Computed values

When the Si-O hydrolysis step in acidic wet etching of SiO2 (modeled by the Si(OH)2F-OSiH3 cluster) with aqueous H3O⁺ (2 additional explicit water molecules, 1 M etchant, associative mechanism) is calculated with PBE0-D3(BJ)/SMD//B3LYP-D4 (remark: this method missed its lab check; probably too high, as the hydronium must stay beside the bond), the Gibbs energy change ΔG for forming the prereaction complex from the separated reactants at 25 °C is 16.7 kJ/mol, the Gibbs free energy difference ΔG at 25 °C of transition state 1 (Si-O formation accompanied by H transfer) with respect to the sum of the isolated reactants is 82.2 kJ/mol, the ΔG for forming the first intermediate, an adduct, from the separate reactants at 25 °C is 78.2 kJ/mol, the relative Gibbs energy of the adduct INT2 (25 °C, separated reactants as zero) is 77.7 kJ/mol, the ΔG(TS3, Si–O cleavage) vs. separated reactants at 25 °C is 79.0 kJ/mol and the Gibbs energy ΔG of the post-reactive complex relative to the reactants at infinite separation (25 °C) is 44.4 kJ/mol.